DFT results

According to GGA-PBEsol, monoclinic CuYSe2 in C2/m, monoclinic has a harmonic mean of the directional hole effective masses of 0.340 m₀, a G_Hill of 28.30 GPa, a polycrystalline Young's modulus (Hill) of 72.97 GPa, a Voigt-Reuss-Hill Poisson ratio ν_VRH of 0.289 and a polycrystalline longitudinal sound velocity of 4.049 km/s.
At the SG4 level, Lu2Ge2O5 in P-3m1 shows a harmonic mean of the directional hole effective masses of 1.585 m₀ and a median optical transition energy of 4.730 eV.
According to vdW-DF2, SiC2N4 in Pn-3m (remark: doubtful) has a harmonic mean of the directional hole effective masses of 0.919 m₀.
At the rev-vdW-DF2 level, Sn2SeTe in Cm (+1% uniaxial strain along [100], other dimensions held) (remark: doubtful: the gap is so narrow that the bands may be inverted) shows a harmonic mean of the directional hole effective masses of 0.141 m₀.
According to DFT-LDA, trigonal SiC in P3m1, trigonal (under uniaxial strain of +1% in the [1-100] direction) has a harmonic mean of the directional hole effective masses of 0.672 m₀, a strain energy per atom of 1.492 meV atom⁻¹ and a longitudinal stress in uniaxial tension (+) or compression (−) of 4.738 GPa. When unstrained SiC (6H, P63mc) is measured, the hole mass is 1 m_e (single overall value).
According to SCAN+rVV10, rhombohedral P in R-3m, rhombohedral (under an applied pressure of 6 GPa) has a harmonic mean of the directional hole effective masses of 0.573 m₀. In the lab, P (black phosphorus, Cmce) at ambient pressure shows a hole mass of 0.427 m_e (single crystal, cyclotron mass, field perpendicular to ab plane, 1.3-3.2 meV, cyclotron resonance).
According to GGA-PBEsol, orthorhombic Ga2SiO5 in Pnma, orthorhombic has a harmonic mean of the directional hole effective masses of 2.985 m₀.
According to GGA-PBEsol, ZnCdTe2 in R3m has a harmonic mean of the directional hole effective masses of 0.159 m₀.